Relaxed structures from a DFT study of these cases:
- MoO2Cl2 adsorbed on a full inhibitor layer of aniline (bound by aniline + NH2* → C6H6N* + NH3; 3.8 per nm²) on aminated monoclinic HfO2(001), with 3.8 bridging NH2 and 3.8 bridging OH per nm²
- the reaction [C6H6N]* + MoO2Cl2 → Cl* + [C6H6N]MoO2Cl at a full inhibitor layer of aniline (bound by aniline + NH2* → C6H6N* + NH3; 3.8 per nm²) on aminated monoclinic HfO2(001), with 3.8 bridging NH2 and 3.8 bridging OH per nm²
- the reaction O-H* + MoO2Cl2 → O-MoO2Cl* + HCl at a full inhibitor layer of aniline (bound by aniline + NH2* → C6H6N* + NH3; 3.8 per nm²) on aminated monoclinic HfO2(001), with 3.8 bridging NH2 and 3.8 bridging OH per nm²
- MoO2Cl2 adsorbed on a full inhibitor layer of aniline (bound by aniline + NH2* → C6H6N* + NH3; 3.8 per nm²), less one molecule per cell, on aminated monoclinic HfO2(001), with 3.8 bridging NH2 and 3.8 bridging OH per nm²
- the reaction N-H* + MoO2Cl2 → N-MoO2Cl* + HCl at a full inhibitor layer of aniline (bound by aniline + NH2* → C6H6N* + NH3; 3.8 per nm²), less one molecule per cell, on aminated monoclinic HfO2(001), with 3.8 bridging NH2 and 3.8 bridging OH per nm²
- the reaction O-H* + MoO2Cl2 → O-MoO2Cl* + HCl at a full inhibitor layer of aniline (bound by aniline + NH2* → C6H6N* + NH3; 3.8 per nm²), less one molecule per cell, on aminated monoclinic HfO2(001), with 3.8 bridging NH2 and 3.8 bridging OH per nm²
- the reaction [C6H6N]* + MoO2Cl2 → Cl* + [C6H6N]MoO2Cl at a full inhibitor layer of aniline (bound by aniline + NH2* → C6H6N* + NH3; 3.8 per nm²), less one molecule per cell, on aminated monoclinic HfO2(001), with 3.8 bridging NH2 and 3.8 bridging OH per nm²

They can include metastable forms and reference structures, such as a clean host or a free molecule. Learned potentials proposed many of the starting structures, and made any amorphous part.

A slab (C24H40Hf32N8O64), relaxed in r2SCAN+rVV10 with the first 40 atoms held:
168
Lattice="10.179 0 0 0 10.3684 0 0 0 30" pbc="T T F"
H 9.373 1.047 6
H 4.284 1.05 6.001
H 4.287 6.232 6
H 9.374 6.232 6.001
H 3.098 2.048 6.49
H 8.188 2.046 6.488
H 3.101 7.231 6.486
H 8.187 7.23 6.488
N 3.767 1.36 6.815
N 8.857 1.359 6.814
N 3.769 6.543 6.813
N 8.856 6.543 6.814
O 4.429 3.962 7.258
O 9.518 3.962 7.258
O 4.428 9.146 7.258
O 9.518 9.146 7.258
H 0.518 0.019 7.366
H 5.608 0.019 7.365
H 0.519 5.203 7.365
H 5.607 5.203 7.37
O 1.145 0.739 7.639
O 6.234 0.739 7.64
O 1.146 5.925 7.638
O 6.234 5.923 7.642
Hf 2.993 4.974 8.156
Hf 8.082 4.974 8.157
Hf 2.992 10.159 8.157
Hf 8.082 10.158 8.157
Hf 5.071 2.413 8.383
Hf 10.161 2.412 8.382
Hf 5.071 7.597 8.383
Hf 10.16 7.596 8.383
O 1.775 3.385 8.637
O 6.864 3.384 8.637
O 1.775 8.568 8.637
O 6.864 8.569 8.637
O 3.574 1.24 9.471
O 8.664 1.239 9.47
O 3.574 6.424 9.47
O 8.663 6.423 9.471
O 4.039 3.898 9.775
O 9.129 3.897 9.774
O 4.039 9.082 9.774
O 9.129 9.082 9.774
O 0.781 1.693 10.33
O 5.87 1.693 10.331
O 0.78 6.877 10.331
O 5.869 6.878 10.331
Hf 2.464 2.776 10.656
Hf 7.554 2.776 10.656
Hf 2.464 7.96 10.657
Hf 7.553 7.96 10.656
Hf 4.699 0.221 11.11
Hf 9.789 0.222 11.11
Hf 4.699 5.406 11.11
Hf 9.789 5.405 11.11
O 1.325 4.305 11.365
O 6.415 4.306 11.364
O 1.326 9.49 11.363
O 6.415 9.489 11.366
O 3.13 1.334 12.045
O 8.219 1.333 12.045
O 3.129 6.517 12.045
O 8.219 6.518 12.045
O 3.627 3.839 12.333
O 8.716 3.838 12.331
O 3.627 9.023 12.332
O 8.716 9.024 12.333
O 0.336 0.858 13.021
O 5.425 0.858 13.021
O 0.335 6.041 13.022
O 5.426 6.043 13.021
Hf 2.058 4.948 13.271
Hf 7.147 4.947 13.269
Hf 2.058 10.131 13.27
Hf 7.148 10.132 13.27
Hf 4.287 2.401 13.717
Hf 9.377 2.401 13.716
Hf 4.288 7.586 13.718
Hf 9.376 7.586 13.715
O 0.908 3.445 14.016
O 5.998 3.445 14.013
O 0.911 8.626 14.01
O 5.997 8.631 14.018
O 2.715 1.274 14.605
O 7.804 1.275 14.605
O 2.715 6.458 14.606
O 7.804 6.459 14.605
O 3.195 3.94 14.914
O 8.285 3.941 14.908
O 3.196 9.126 14.911
O 8.284 9.125 14.913
O 4.956 1.832 15.759
O 10.045 1.833 15.76
O 4.955 7.017 15.761
O 10.045 7.018 15.76
Hf 1.677 2.767 15.978
Hf 6.768 2.765 15.976
Hf 1.68 7.949 15.975
Hf 6.766 7.95 15.979
Hf 3.751 0.23 16.233
Hf 8.84 0.227 16.236
Hf 3.749 5.411 16.238
Hf 8.839 5.415 16.229
O 0.551 4.462 16.637
O 5.642 4.463 16.632
O 0.554 9.648 16.627
O 5.64 9.645 16.644
H 1.169 5.161 16.977
H 6.262 5.163 16.965
H 1.173 10.35 16.961
H 6.259 10.344 16.981
O 2.315 1.238 17.119
O 7.406 1.239 17.119
O 2.315 6.425 17.12
O 7.402 6.419 17.12
H 8.94 3.123 17.429
H 3.849 8.308 17.444
H 3.839 3.12 17.473
H 8.93 8.298 17.458
N 3.077 3.789 17.577
N 8.17 3.779 17.556
N 3.078 8.965 17.562
N 8.17 8.968 17.572
C 2.706 3.714 18.948
C 7.85 3.703 18.937
C 2.736 8.88 18.937
C 7.816 8.891 18.947
H 1.308 0.128 18.962
H 6.544 0.261 18.991
H 6.382 5.283 18.966
H 1.41 5.436 18.973
H 3.975 2.014 19.317
H 9.303 2.157 19.304
H 9.062 7.169 19.29
H 4.142 7.292 19.306
C 6.875 4.509 19.535
C 1.796 4.6 19.536
C 1.77 9.702 19.529
C 6.932 9.791 19.55
C 3.256 2.704 19.749
C 8.524 2.776 19.743
C 3.373 7.926 19.741
C 8.364 7.872 19.737
C 6.566 4.359 20.88
C 1.43 4.451 20.867
C 1.434 9.539 20.867
C 6.597 9.654 20.892
C 2.89 2.564 21.078
C 8.22 2.638 21.088
C 8.029 7.742 21.075
C 3.04 7.775 21.077
H 5.912 0 21.335
H 5.803 4.993 21.316
H 0.723 5.151 21.296
H 0.676 10.185 21.298
C 1.962 3.431 21.645
C 2.055 8.573 21.648
H 3.326 1.765 21.666
H 8.76 1.911 21.682
C 7.226 3.421 21.665
H 8.462 6.935 21.654
H 3.547 7.022 21.668
C 7.133 8.63 21.661
H 1.665 3.318 22.68
H 6.975 3.307 22.712
H 1.779 8.447 22.688
H 6.863 8.529 22.705

A slab (C24ClH39Hf32MoN8O66), relaxed in r2SCAN+rVV10 with the first 40 atoms held:
171
Lattice="10.179 0 0 0 10.3684 0 0 0 35" pbc="T T F"
H 9.373 1.047 6
H 4.284 1.05 6.001
H 4.287 6.232 6
H 9.374 6.232 6.001
H 3.098 2.048 6.49
H 8.188 2.046 6.488
H 3.101 7.231 6.486
H 8.187 7.23 6.488
N 3.767 1.36 6.815
N 8.857 1.359 6.814
N 3.769 6.543 6.813
N 8.856 6.543 6.814
O 4.429 3.962 7.258
O 9.518 3.962 7.258
O 4.428 9.146 7.258
O 9.518 9.146 7.258
H 0.518 0.019 7.366
H 5.608 0.019 7.366
H 0.519 5.203 7.366
H 5.607 5.203 7.37
O 1.145 0.739 7.639
O 6.234 0.739 7.64
O 1.146 5.925 7.638
O 6.234 5.923 7.642
Hf 2.993 4.974 8.156
Hf 8.082 4.974 8.157
Hf 2.992 10.159 8.157
Hf 8.082 10.158 8.157
Hf 5.071 2.413 8.383
Hf 10.161 2.412 8.382
Hf 5.071 7.597 8.383
Hf 10.16 7.596 8.383
O 1.775 3.385 8.637
O 6.864 3.384 8.637
O 1.775 8.568 8.637
O 6.864 8.569 8.637
O 3.574 1.24 9.471
O 8.664 1.239 9.47
O 3.574 6.424 9.47
O 8.663 6.423 9.471
O 4.043 3.897 9.763
O 9.129 3.894 9.782
O 4.041 9.081 9.773
O 9.127 9.081 9.781
O 0.781 1.687 10.324
O 5.867 1.707 10.346
O 0.784 6.874 10.323
O 5.861 6.9 10.335
Hf 2.459 2.78 10.638
Hf 7.556 2.781 10.67
Hf 2.466 7.957 10.655
Hf 7.549 7.97 10.659
Hf 4.714 0.21 11.108
Hf 9.784 0.226 11.115
Hf 4.709 5.403 11.096
Hf 9.787 5.413 11.109
O 6.453 4.347 11.322
O 1.315 4.308 11.352
O 1.315 9.477 11.366
O 6.439 9.511 11.365
O 3.133 1.331 12.025
O 3.142 6.52 12.04
O 8.213 6.53 12.047
O 8.215 1.341 12.086
O 3.608 3.842 12.293
O 3.632 9.022 12.329
O 8.724 3.848 12.371
O 8.721 9.035 12.36
O 5.419 0.829 13.036
O 0.348 0.866 12.998
O 5.431 6.016 13.007
O 0.34 6.068 13.008
Hf 2.046 4.952 13.255
Hf 7.181 4.986 13.259
Hf 2.047 10.102 13.269
Hf 7.161 10.13 13.314
Hf 4.223 2.373 13.636
Hf 4.315 7.57 13.705
Hf 9.364 7.6 13.737
Hf 9.397 2.376 13.753
O 5.99 3.431 13.88
O 0.9 3.46 14.01
O 0.912 8.613 14.037
O 6.066 8.568 13.959
O 2.713 1.24 14.565
O 2.727 6.438 14.593
O 7.861 6.433 14.612
O 7.768 1.263 14.707
O 3.211 3.918 14.874
O 3.2 9.075 14.899
O 8.269 3.937 15.018
O 8.336 9.156 15
O 10.123 1.744 15.661
O 4.897 1.856 15.671
O 4.987 6.973 15.713
Hf 6.621 2.78 15.757
O 10.085 6.95 15.768
Hf 1.732 2.688 15.965
Hf 1.702 7.915 15.972
Hf 6.744 8.067 16.015
Hf 3.847 0.131 16.212
Hf 3.795 5.394 16.189
Hf 8.874 5.445 16.277
Hf 8.856 0.309 16.413
O 5.651 9.662 16.461
O 5.776 4.478 16.61
O 0.531 9.571 16.634
O 0.569 4.366 16.698
H 6.366 5.25 16.912
H 1.21 5.06 17.003
O 2.395 1.203 17.094
O 2.356 6.362 17.105
O 7.414 6.419 17.122
H 1.128 10.234 17.054
O 7.667 1.904 17.229
H 3.927 3.032 17.259
N 3.218 3.724 17.502
H 3.823 8.203 17.471
N 3.106 8.92 17.582
H 8.88 8.447 17.697
N 8.029 9.011 17.676
O 9.616 0.953 18.36
N 8.678 4.245 18.453
H 9.687 4.379 18.588
H 5.519 9.168 18.673
C 3.112 3.64 18.906
H 1.771 0.435 19.016
H 4.447 1.949 19.041
Mo 8.567 2.205 19.034
H 6.064 4.162 19.002
C 2.766 8.895 18.963
C 7.631 9.144 19.04
H 1.829 5.349 19.149
H 3.763 7.017 19.304
C 6.292 9.242 19.423
C 7.999 4.942 19.518
C 3.826 2.648 19.596
C 2.059 9.93 19.582
C 2.339 4.537 19.652
C 6.627 4.788 19.683
O 7.173 1.694 19.803
C 3.185 7.816 19.754
H 9.656 9.128 19.769
C 8.61 9.229 20.039
H 9.795 5.833 20.297
C 8.721 5.72 20.418
C 5.98 5.403 20.744
C 5.949 9.491 20.745
Cl 9.856 2.645 20.866
H 4.913 5.257 20.866
C 1.77 9.87 20.941
C 3.769 2.551 20.976
C 2.283 4.427 21.037
H 4.901 9.575 21.007
C 2.897 7.767 21.109
H 1.233 0.327 21.392
C 8.264 9.497 21.353
H 4.346 1.78 21.473
C 8.072 6.321 21.485
H 1.671 5.127 21.594
C 6.701 6.172 21.65
C 2.988 3.439 21.709
H 3.259 6.931 21.695
C 2.177 8.791 21.714
C 6.93 9.647 21.715
H 9.048 9.591 22.096
H 8.642 6.918 22.184
H 6.199 6.655 22.478
H 6.659 9.871 22.74
H 2.936 3.363 22.788
H 1.959 8.758 22.775

A slab (C24H40Hf32N8O64), relaxed in r2SCAN+rVV10 with the first 40 atoms held:
168
Lattice="10.179 0 0 0 10.3684 0 0 0 30" pbc="T T F"
H 9.373 1.047 6
H 4.284 1.05 6.001
H 4.287 6.232 6
H 9.374 6.232 6.001
H 3.098 2.048 6.49
H 8.188 2.046 6.488
H 3.101 7.231 6.486
H 8.187 7.23 6.488
N 3.767 1.36 6.815
N 8.857 1.359 6.814
N 3.769 6.543 6.813
N 8.856 6.543 6.814
O 4.429 3.962 7.258
O 9.518 3.962 7.258
O 4.428 9.146 7.258
O 9.518 9.146 7.258
H 0.518 0.019 7.366
H 5.608 0.019 7.365
H 0.519 5.203 7.365
H 5.607 5.203 7.37
O 1.145 0.739 7.639
O 6.234 0.739 7.64
O 1.146 5.925 7.638
O 6.234 5.923 7.642
Hf 2.993 4.974 8.156
Hf 8.082 4.974 8.157
Hf 2.992 10.159 8.157
Hf 8.082 10.158 8.157
Hf 5.071 2.413 8.383
Hf 10.161 2.412 8.382
Hf 5.071 7.597 8.383
Hf 10.16 7.596 8.383
O 1.775 3.385 8.637
O 6.864 3.384 8.637
O 1.775 8.568 8.637
O 6.864 8.569 8.637
O 3.574 1.24 9.471
O 8.664 1.239 9.47
O 3.574 6.424 9.47
O 8.663 6.423 9.471
O 4.039 3.898 9.774
O 9.128 3.898 9.775
O 4.039 9.082 9.775
O 9.129 9.081 9.774
O 0.781 1.693 10.331
O 5.87 1.694 10.331
O 0.78 6.878 10.33
O 5.87 6.878 10.332
Hf 2.464 2.777 10.657
Hf 7.553 2.776 10.656
Hf 2.464 7.96 10.656
Hf 7.553 7.961 10.657
Hf 4.699 0.223 11.11
Hf 9.788 0.222 11.11
Hf 4.699 5.406 11.11
Hf 9.788 5.407 11.11
O 1.326 4.308 11.363
O 6.413 4.303 11.368
O 1.323 9.486 11.368
O 6.415 9.492 11.363
O 3.129 1.334 12.045
O 8.219 1.335 12.046
O 3.129 6.519 12.045
O 8.218 6.518 12.045
O 3.627 3.84 12.331
O 8.715 3.841 12.334
O 3.626 9.025 12.334
O 8.716 9.024 12.332
O 0.335 0.858 13.02
O 5.427 0.862 13.022
O 0.337 6.046 13.021
O 5.424 6.042 13.02
Hf 2.057 4.947 13.27
Hf 7.148 4.95 13.271
Hf 2.058 10.134 13.271
Hf 7.147 10.131 13.27
Hf 4.289 2.404 13.718
Hf 9.375 2.401 13.716
Hf 4.285 7.585 13.716
Hf 9.379 7.588 13.718
O 0.91 3.439 14.005
O 5.993 3.456 14.028
O 0.904 8.64 14.028
O 6 8.623 14.006
O 2.716 1.275 14.604
O 7.802 1.275 14.607
O 2.713 6.459 14.607
O 7.806 6.459 14.604
O 3.196 3.942 14.908
O 8.282 3.939 14.915
O 3.193 9.123 14.915
O 8.285 9.126 14.908
O 4.953 1.839 15.761
O 10.044 1.829 15.76
O 4.955 7.013 15.76
O 10.043 7.023 15.76
Hf 1.679 2.759 15.972
Hf 6.765 2.768 15.986
Hf 6.769 7.943 15.972
Hf 1.676 7.952 15.987
Hf 3.752 0.227 16.233
Hf 8.837 0.227 16.232
Hf 3.748 5.411 16.231
Hf 8.843 5.411 16.233
O 0.56 4.473 16.601
O 5.649 9.657 16.601
O 5.635 4.454 16.68
O 0.545 9.637 16.679
H 1.182 5.177 16.933
H 6.27 10.361 16.933
H 6.255 5.15 17.022
H 1.164 10.333 17.022
O 2.316 1.233 17.119
O 7.394 1.227 17.12
O 2.305 6.411 17.12
O 7.407 6.418 17.119
H 3.854 3.131 17.401
H 8.936 3.096 17.431
H 3.845 8.281 17.437
H 8.941 8.315 17.408
N 3.065 3.763 17.539
N 8.153 8.949 17.542
N 8.191 3.778 17.569
N 3.099 8.963 17.571
C 2.803 3.703 18.933
H 0.98 4.86 18.922
C 7.885 8.89 18.934
H 6.077 10.071 18.921
C 7.879 3.707 18.956
C 2.781 8.894 18.957
H 1.701 0.386 19.069
H 6.796 5.566 19.072
H 8.944 1.854 19.224
H 3.841 7.039 19.229
H 4.583 2.554 19.328
H 9.649 7.719 19.334
C 1.683 4.3 19.52
C 6.77 9.5 19.52
C 7.122 4.687 19.609
C 2.022 9.874 19.606
C 8.349 2.622 19.709
C 3.245 7.807 19.711
C 3.691 3.003 19.76
C 8.761 8.178 19.764
C 1.453 4.177 20.885
C 6.534 9.376 20.883
C 6.836 4.564 20.963
C 1.728 9.751 20.959
C 8.058 2.505 21.058
C 3.462 2.892 21.123
C 2.946 7.689 21.059
C 8.527 8.068 21.125
H 0.567 4.634 21.309
H 5.652 9.844 21.305
H 1.146 0.16 21.439
H 6.255 5.341 21.446
H 8.428 1.646 21.606
H 3.312 6.829 21.608
H 4.172 2.347 21.735
C 2.336 3.473 21.695
C 7.291 3.475 21.695
H 9.228 7.514 21.739
C 2.178 8.66 21.693
C 7.405 8.661 21.695
H 1.94 8.57 22.746
H 2.15 3.381 22.758
H 7.061 3.386 22.75
H 7.215 8.569 22.757

A slab (C24Cl2H40Hf32MoN8O66), relaxed in r2SCAN+rVV10 with the first 40 atoms held:
173
Lattice="10.179 0 0 0 10.3684 0 0 0 35" pbc="T T F"
H 9.373 1.047 6
H 4.284 1.05 6.001
H 4.287 6.232 6
H 9.374 6.232 6.001
H 3.098 2.048 6.49
H 8.188 2.046 6.488
H 3.101 7.231 6.486
H 8.187 7.23 6.488
N 3.767 1.36 6.815
N 8.857 1.359 6.814
N 3.769 6.543 6.813
N 8.856 6.543 6.814
O 4.429 3.962 7.258
O 9.518 3.962 7.258
O 4.428 9.146 7.258
O 9.518 9.146 7.258
H 0.518 0.019 7.366
H 5.608 0.019 7.366
H 0.519 5.203 7.366
H 5.607 5.203 7.37
O 1.145 0.739 7.639
O 6.234 0.739 7.64
O 1.146 5.925 7.638
O 6.234 5.923 7.642
Hf 2.993 4.974 8.156
Hf 8.082 4.974 8.157
Hf 2.992 10.159 8.157
Hf 8.082 10.158 8.157
Hf 5.071 2.413 8.383
Hf 10.161 2.412 8.382
Hf 5.071 7.597 8.383
Hf 10.16 7.596 8.383
O 1.775 3.385 8.637
O 6.864 3.384 8.637
O 1.775 8.568 8.637
O 6.864 8.569 8.637
O 3.574 1.24 9.471
O 8.664 1.239 9.47
O 3.574 6.424 9.47
O 8.663 6.423 9.471
O 4.036 3.891 9.79
O 9.134 3.899 9.769
O 4.036 9.079 9.78
O 9.128 9.079 9.775
O 0.777 1.706 10.339
O 5.879 1.678 10.308
O 0.777 6.894 10.333
O 5.88 6.861 10.309
Hf 7.548 2.78 10.639
Hf 2.455 2.789 10.675
Hf 2.462 7.968 10.663
Hf 7.555 7.952 10.653
Hf 4.689 0.235 11.105
Hf 9.799 0.213 11.108
Hf 4.698 5.413 11.11
Hf 9.808 5.403 11.107
O 1.364 4.346 11.355
O 6.393 4.285 11.37
O 1.341 9.501 11.365
O 6.394 9.466 11.366
O 8.225 1.34 12.025
O 8.241 6.523 12.04
O 3.13 1.351 12.058
O 3.123 6.526 12.066
O 8.7 3.852 12.304
O 8.715 9.03 12.338
O 3.632 3.87 12.406
O 3.629 9.042 12.359
O 0.336 0.84 13.02
O 5.45 0.905 12.973
O 0.35 6.028 13.027
O 5.459 6.095 12.962
Hf 2.097 4.998 13.315
Hf 7.142 4.959 13.264
Hf 2.076 10.132 13.299
Hf 7.112 10.089 13.261
Hf 9.316 2.373 13.637
Hf 4.309 2.391 13.75
Hf 4.292 7.578 13.73
Hf 9.396 7.579 13.713
O 0.906 3.423 13.893
O 0.95 8.614 13.999
O 5.966 3.513 14.071
O 5.979 8.647 14.056
O 7.775 1.23 14.56
O 2.714 1.277 14.631
O 7.834 6.429 14.593
O 2.742 6.489 14.662
O 8.294 3.895 14.882
O 8.266 9.055 14.923
O 3.234 9.163 15.023
O 3.185 3.967 15.116
O 5.045 6.863 15.613
O 5.022 1.735 15.657
O 9.972 1.823 15.653
O 10.111 7.001 15.713
Hf 1.554 2.752 15.762
Hf 6.793 2.723 15.971
Hf 6.776 7.872 16.033
Hf 1.711 7.962 15.992
Hf 8.808 0.186 16.174
Hf 8.931 5.371 16.192
Hf 3.761 0.31 16.395
Hf 3.866 5.483 16.465
O 0.56 9.715 16.506
O 0.685 4.443 16.633
O 5.596 9.545 16.692
O 5.618 4.224 16.803
H 1.131 0.047 16.891
H 1.284 5.207 16.923
O 7.414 1.196 17.099
O 2.234 1.454 17.122
O 7.637 6.436 17.117
H 6.204 10.218 17.075
O 2.262 6.407 17.16
H 9.004 2.977 17.29
H 8.965 8.284 17.415
N 8.354 3.722 17.536
H 6.075 4.707 17.515
N 8.225 8.966 17.58
N 2.915 9.075 17.727
H 3.713 8.435 17.797
H 2.671 2.938 17.856
N 3.073 3.81 18.27
O 4.554 1.323 18.413
Cl 5.019 6.518 18.512
H 0.556 10.111 18.716
C 8.265 3.68 18.955
C 7.99 8.907 18.973
H 6.378 10.339 19.042
H 8.554 1.548 19.091
C 2.519 9.281 19.08
H 7.916 5.783 19.2
H 9.58 7.493 19.297
C 2.309 4.084 19.443
H 1.488 2.074 19.505
Mo 4.25 2.655 19.496
C 1.292 9.84 19.457
C 8.371 2.461 19.643
O 5.602 3.607 19.623
H 2.927 6.14 19.646
C 6.995 9.657 19.607
C 8.025 4.835 19.704
C 8.782 8.066 19.764
H 4.376 8.536 19.865
C 1.579 3.025 20.027
C 2.378 5.329 20.099
C 3.401 8.93 20.116
C 0.956 10.007 20.796
H 10.16 0.048 21.036
C 8.133 2.39 21.007
C 6.797 9.547 20.977
C 7.814 4.758 21.074
C 8.594 7.977 21.132
C 0.977 3.199 21.267
C 1.722 5.492 21.302
C 3.051 9.076 21.448
H 6.014 10.138 21.438
H 8.166 1.423 21.497
Cl 4.067 1.898 21.641
H 7.58 5.666 21.615
H 0.458 2.369 21.722
C 7.841 3.537 21.735
H 9.246 7.333 21.712
H 1.76 6.461 21.787
C 7.592 8.712 21.753
C 1.819 9.615 21.806
C 1.035 4.428 21.895
H 3.766 8.787 22.212
H 7.635 3.478 22.797
H 7.436 8.641 22.824
H 1.548 9.741 22.848
H 0.543 4.567 22.851

A slab (C18ClH34Hf32N7O64), relaxed in r2SCAN+rVV10 with the first 40 atoms held:
156
Lattice="10.179 0 0 0 10.3684 0 0 0 35" pbc="T T F"
H 9.373 1.047 6
H 4.284 1.05 6.001
H 4.287 6.232 6
H 9.374 6.232 6.001
H 3.098 2.048 6.49
H 8.188 2.046 6.488
H 3.101 7.231 6.486
H 8.187 7.23 6.488
N 3.767 1.36 6.815
N 8.857 1.359 6.814
N 3.769 6.543 6.813
N 8.856 6.543 6.814
O 4.429 3.962 7.258
O 9.518 3.962 7.258
O 4.428 9.146 7.258
O 9.518 9.146 7.258
H 0.518 0.019 7.366
H 5.608 0.019 7.366
H 0.519 5.203 7.366
H 5.607 5.203 7.37
O 1.145 0.739 7.639
O 6.234 0.739 7.64
O 1.146 5.925 7.638
O 6.234 5.923 7.642
Hf 2.993 4.974 8.156
Hf 8.082 4.974 8.157
Hf 2.992 10.159 8.157
Hf 8.082 10.158 8.157
Hf 5.071 2.413 8.383
Hf 10.161 2.412 8.382
Hf 5.071 7.597 8.383
Hf 10.16 7.596 8.383
O 1.775 3.385 8.637
O 6.864 3.384 8.637
O 1.775 8.568 8.637
O 6.864 8.569 8.637
O 3.574 1.24 9.471
O 8.664 1.239 9.47
O 3.574 6.424 9.47
O 8.663 6.423 9.471
O 4.032 3.891 9.796
O 9.132 3.898 9.775
O 4.039 9.08 9.773
O 9.125 9.078 9.779
O 0.782 1.695 10.331
O 5.885 1.676 10.298
O 0.783 6.879 10.325
O 5.881 6.855 10.311
Hf 7.55 2.778 10.647
Hf 2.453 2.785 10.677
Hf 2.464 7.963 10.654
Hf 7.551 7.955 10.657
Hf 4.693 0.24 11.101
Hf 9.789 0.22 11.108
Hf 4.695 5.412 11.116
Hf 9.806 5.404 11.113
O 1.347 4.321 11.381
O 6.385 4.268 11.394
O 1.321 9.482 11.369
O 6.392 9.468 11.374
O 8.227 1.345 12.032
O 3.131 6.528 12.048
O 8.236 6.521 12.043
O 3.128 1.349 12.059
O 8.708 3.851 12.324
O 3.627 9.047 12.331
O 8.705 9.033 12.347
O 3.627 3.872 12.42
O 0.339 0.859 13.01
O 5.463 0.938 12.956
O 0.358 6.049 13.021
O 5.47 6.108 12.966
Hf 2.083 4.976 13.332
Hf 7.14 4.952 13.273
Hf 2.053 10.122 13.279
Hf 7.127 10.123 13.268
Hf 9.352 2.39 13.677
Hf 4.303 7.603 13.695
Hf 9.374 7.571 13.717
Hf 4.291 2.384 13.762
O 0.914 3.439 13.975
O 0.896 8.641 14.029
O 5.919 3.557 14.123
O 5.977 8.692 14.071
O 7.805 1.248 14.577
O 2.683 1.262 14.628
O 7.81 6.439 14.602
O 2.775 6.494 14.615
O 8.274 3.906 14.891
O 3.204 9.13 14.93
O 8.278 9.078 14.95
O 3.176 3.959 15.152
O 5.045 1.646 15.62
O 5.04 6.938 15.645
O 10.019 1.797 15.704
O 10.08 6.968 15.711
Hf 1.602 2.727 15.9
Hf 6.759 2.721 15.973
Hf 1.696 7.91 15.959
Hf 6.791 7.928 16.04
Hf 8.826 0.193 16.226
Hf 8.874 5.381 16.218
Hf 3.723 0.245 16.282
Hf 3.907 5.525 16.402
O 0.563 9.658 16.584
O 0.619 4.388 16.714
O 5.573 9.559 16.758
O 5.441 4.081 16.907
H 1.243 5.161 16.949
O 7.393 1.196 17.097
O 2.216 6.294 17.06
O 7.544 6.439 17.127
H 6.197 10.248 17.089
O 2.534 1.555 17.187
H 8.979 3.046 17.188
H 0.989 10.074 17.35
N 8.244 3.691 17.478
H 8.886 8.265 17.546
N 2.924 8.96 17.594
N 8.185 8.998 17.642
H 5.795 4.428 17.743
H 3.723 8.332 17.728
Cl 4.621 6.267 18.675
H 9.75 2.045 18.925
C 8.219 3.568 18.885
H 0.567 8.428 18.862
C 2.524 9.328 18.924
C 7.8 8.965 19.015
H 6.946 0.57 19.085
H 6.778 5.136 19.227
H 8.603 6.993 19.326
C 1.259 9.036 19.435
H 4.429 10.22 19.371
C 9.057 2.64 19.518
C 7.145 10.032 19.638
C 7.372 4.348 19.674
C 3.422 10.031 19.733
C 8.106 7.838 19.788
C 0.878 9.488 20.696
C 9.024 2.474 20.893
C 3.05 0.095 20.995
C 7.326 4.158 21.05
C 6.807 9.961 20.984
C 7.766 7.775 21.13
H 10.065 9.253 21.064
H 6.323 0.447 21.444
H 9.681 1.745 21.352
C 1.77 10.209 21.476
H 3.763 0.638 21.604
H 6.644 4.763 21.636
C 8.145 3.222 21.668
H 8.025 6.89 21.697
C 7.108 8.837 21.74
H 1.478 0.188 22.46
H 8.111 3.084 22.742
H 6.842 8.791 22.789
